Simulation summary

Crystal & Symmetry & System & Theory & Remark & Result \\
\hline
one F atom on free-standing monolayer h-BN with a four-atom hole (one N and its three neighbours) whose 6 rim atoms are replaced by O & - & at its landing site & r2SCAN+rVV10 & - & highest harmonic vibrational frequency of the guest (sheet fixed) 645 cm^-1; 2nd highest guest harmonic frequency in the rigid-sheet approximation 268 cm^-1; 3rd highest guest harmonic frequency in the rigid-membrane approximation 229 cm^-1 \\
reaction Y(SiH3)Cl2(g) + e⁻ → Y(SiH3)Cl⁺(g) + Cl(g) + 2e⁻ & - & - & PBE0-D3(BJ)//ωB97X-D3(BJ) & not checked against measurements & thermochemical threshold Eth(0 K) 11.62 eV \\
NH3 on the Al/Rh-terminated (110) surface of RhAl & - & - & RPBE//rev-vdW-DF2 & the same calculation in rev-vdW-DF2 missed its lab check on binding energies & ΔG_ads (harmonic approximation, 200 °C, 10 Pa) 0.69 eV; ΔG_ads (harmonic approximation, 300 °C, 10 Pa) 0.90 eV; ΔG_ads (harmonic approximation, 400 °C, 10 Pa) 1.12 eV \\
Si(100)-(2×1):H with H–Si–Si–H dimers & - & C atom (in C2H6Ga; bonded to 3 H and Ga; one of 2 alike) of the adsorbed product of the step Si-H* + GaMe3 → Si-GaMe2* + CH4, at a coverage of 0.85/nm² & HSE06 ΔSCF on r2SCAN+rVV10 geometries & not checked against measurements; the product may have lower forms & C 1s CLS (ref.: C bonded to 3 H and Ga in GaMe3 gas) -1.01 eV \\
TaC & Fm-3m & interstitial O, most stable site, O next to 1 C, O taken from O2 gas & PBEsol on rescaled r2SCAN geometries & not checked against measurements & energy of solution ΔE_sol (ZPE not included) 2.14 eV; impurity solution energy after r2SCAN zero-point correction 2.21 eV \\
a-InGaZnO4 (cooling rate 270 K/ps) & - & Ga atom (bonded to 4 O at 1.84 to 1.93 Å), undefected host, quenched structure no. 3 & HSE06 on r2SCAN geometries & such values missed their lab check; a learned potential made the glass & ⁷¹Ga QCC (C_Q) 24.5 MHz \\
hcp-Ru STGB (10-13)[1-210] with H solute & - & most stable site, solute coverage of 1 atom per 0.67 nm² & r2SCAN & - & d_min(H-Ru) at the H solute 1.92 Å; net Bader charge of the H solute -0.20 e; V_Vor(H solute) 8.5 Å^3 \\
the gas-phase ion-pair formation e⁻ + GaMe(NMe3) → Ga(NMe3)⁺ + CH3⁻ + e⁻ & - & - & r2SCAN-D4//ωB97X-D3(BJ) & not checked against measurements & thermochemical threshold Eth(0 K) 7.40 eV \\
AlH2(N(CH3)2) adsorbed on Mo(110) & - & - & detailed balance with unit sticking on RPBE//rev-vdW-DF2 & the same calculation in rev-vdW-DF2 missed its lab check on binding energies & log10 of the thermal desorption rate constant k_des in s⁻¹ at 200 °C -2.5; log10 of the thermal desorption rate constant k_des in s⁻¹ at 300 °C 1.1; log10 of the thermal desorption rate constant k_des in s⁻¹ at 400 °C 3.5 \\
butanal adsorbed on hydroxylated anatase TiO2(001), with 4.7 terminal OH per nm² & - & non-dissociative adsorption, θ = 0.78 nm⁻² & rev-vdW-DF2//r2SCAN+rVV10 & not checked against measurements; the real surface's reconstruction is left out; at best metastable, as a reacted form is lower in r2SCAN+rVV10; a bond of the surface opens & adsorbate binding energy Eb (more negative = stronger binding) -0.64 eV \\
rearranged, initially bare β-Ga2O3(010) with 5.1 O/nm² each replaced by 2 Cl & - & reaction O(surface) + Cl2(g) → 2 Cl(surface) + 1/2 O2(g), surface area of 1.37 nm² per cell & rev-vdW-DF2//r2SCAN+rVV10 & not checked against measurements; a rebuilt layer, which a real surface needn't reach & mean differential reaction energy over the range from zero to this coverage -1.03 eV \\
(31-42)-twin boundary in A3-structured Os & - & - & PBEsol & the same calculation in r2SCAN missed its lab check & γGB 2.713 J m-2 \\
α-cristobalite SiO2(101) with 4.9 single silanols per nm² & - & band of the Si-O stretch of OH bonded to Hf and Si (mixed with the motion of the slab's own bonds; one mode per cell) at the reacting site after the step Hf-O-H* + SiH3(NiPr2) → Hf-O-SiH3* + HNiPr2 (earlier: HfCl4 binds at O-H and loses Cl as HCl, then H2O replaces the grafted group's Cl with OH, releasing HCl (three times)), 1.6 nm² cell & rev-vdW-DF2 & the product may have lower forms & d_avg of the bonds involved in the stretching mode 1.682 Å \\
perovskite-type SrTiO3 in which barium replaces 1 of the strontium atoms in 4 formula units & - & (001) film clamped to the lattice of SrMoO3, space group Pmm2, pseudocubic axes a ≤ b & PBEsol & not checked against measurements; for one orientation of the dopants; its symmetry isn't settled; omits the quantum motion that keeps real SrTiO3 non-polar; includes local shifts around the defects & average a-axis polar displacement of titanium atoms 0.099 Å; mean polar off-centring of titanium along the b axis 0.099 Å; average Ti polar off-centering along c 0.000 Å \\
In-Ga-Zn oxide (amorphous, 1:3:2 metal atomic ratio) & - & Zn atom (bonded to 4 O; 3.62 Å from the defect) at an O vacancy holding one H (charge +1; as H on metal; the missing O was bonded to 1 Ga and 3 Zn; nearest metals Ga at 1.7 Å, Zn at 2.1 Å, Zn at 2.1 Å, Zn at 2.3 Å and Ga at 3.0 Å) & LAK on r2SCAN geometries & such values missed their lab check; a learned potential made the glass & nuclear quadrupole coupling constant C_Q of ⁶⁷Zn -20.0 MHz \\
In-Ga-Zn oxide (amorphous, 1:1:4 metal atomic ratio) & - & O atom (neighbours Zn at 2.00 Å (which has 4 O), Zn at 2.07 Å (4 O), In at 2.09 Å (5 O), In at 2.19 Å (6 O); 3.06 Å from the defect) at an O vacancy (charge +1; the missing O was bonded to 1 In, 1 Ga and 1 Zn; nearest metals In at 1.9 Å, Zn at 2.2 Å, Ga at 2.8 Å, Zn at 3.1 Å and Zn at 3.3 Å) & LAK on r2SCAN geometries & not checked against measurements; a learned potential made the glass; it may ionize in a larger cell; this form is never the stable one in HSE06 & oxygen-17 isotropic hyperfine coupling (HFC) -60.4 MHz; ¹⁷O hyperfine coupling Axx (smallest-magnitude principal value) -51.5 MHz; ¹⁷O HFC tensor principal value of intermediate magnitude -51.7 MHz; largest-magnitude principal value of the ¹⁷O hyperfine tensor -78.0 MHz \\
CCN adsorbate on Ni-terminated δ-Ni2Si(100) (lattice axes b < a < c) & - & - & optB88-vdW//rev-vdW-DF2 & the same calculation in rev-vdW-DF2 missed its lab check & ΔEf (vs. CH4(g), NH3(g), H2(g)) 4.61 eV \\
gas-phase dissociative ionization e⁻ + SiMe(OMe) → SiMe⁺ + OCH3 + 2 e⁻ & - & - & r2SCAN-D4//ωB97X-D3(BJ) & not checked against measurements & thermochemical threshold Eth(0 K) 11.63 eV \\
P21/c ZrO2 with 6.25% of the cations replaced by Gd, charge-balanced by O vacancies at 1.56% site concentration & - & film constrained in plane to the (111) net of the polar phase, biaxially strained by +2%, own lowest-energy orientation, alloy modeled by one Zr30Gd2O63 SQS & r2SCAN+rVV10 & not checked against measurements & film energy relative to the polar orthorhombic phase (Pca2_1) film -0.2 meV per formula unit \\
4H-SiC & - & interstitial Fe atom, 4H polytype, charge -1, spin 1/2, about C1 symmetry, nucleus: Si with 4 C at 1.78 to 1.90 Å, 3.8 Å from the atom with the most spin & r2SCAN on HSE06 geometries & - & ∫(ρ↑ − ρ↓) dV over the atom's Voronoi cell 0.003 electrons \\
InN & P6_3mc, no. 186 & inversion boundary (IDB* model) with (10-10) boundary plane, 2% biaxial tensile strain in the plane & r2SCAN & not checked against measurements & fault energy per unit area 155 mJ/m² \\
gas-phase dissociative electron attachment e⁻ + TaCl3(OiPr) → TaCl3⁻ + OiPr & - & - & PBE0-D3(BJ)//ωB97X-D3(BJ) & not checked against measurements; a ground state's spin is unsure & thermochemical threshold Eth(0 K) 3.16 eV \\
amorphous Si3N4, surface groups: 4.3 NH2/nm² + 4.3 NH/nm² & - & reaction N-H* + HfCp(OMe)3 → N-Hf(OMe)3* + CpH (HfCp(OMe)3 = (cyclopentadienyl)trimethoxohafnium), 1.16 nm² slab cell, gas phase at 10 Pa & transition-state theory on HSE06-D3(BJ)//r2SCAN+rVV10 & r2SCAN+rVV10 missed its lab check on sticking probabilities; its edge-sharing tetrahedra may be unusually reactive; one patch of a glass that a learned potential made; the slab has a lower form; with estimated vibrations & log10 k_fwd (k_fwd in s⁻¹, adsorbed reactant) at 250 °C 2.3 \\
•Si≡Si3 defect near the Al2O3/Si(001) interface & - & 0.9 Å into the Si from interface 1, the upper (001) face of Si against Al2O3, total charge +1, reaction: Si-H + H in a bond of the channel → bare Si + H2 & HISS & one path at one site in one model; an end point may not be fully relaxed; more than one step, with one saddle converged; the path dips below its end; the same calculation in HSE06 missed its lab check & Ea,rev 0.03 eV \\